According to transition-state theory on optB88-vdW//r2SCAN+rVV10, the reaction O-[C6H15Si]* + HfCl4 → O-HfCl3* + [C6H15Si]Cl at a full inhibitor layer of butyl(dimethylamino)dimethylsilane (bound by SiMe2(nBu)(NMe2) + H* → SiC6H15* + C2H7N; 2.5 per nm²) on a-HfO2 with an OH site density of 6.7 sites/nm² (lateral cell area 1.19 nm², under 10 Pa of gas) (remark: not checked against measurements; one patch of a glass that a learned potential made; with estimated vibrations) has a log10 of the net rate per site in s⁻¹, ignoring competing reactions (150 °C) of -20.2, a log10 of the net rate per site in s⁻¹, ignoring competing reactions (250 °C) of -16.7 and a log10 of the net rate per site in s⁻¹, ignoring competing reactions (350 °C) of -14.4.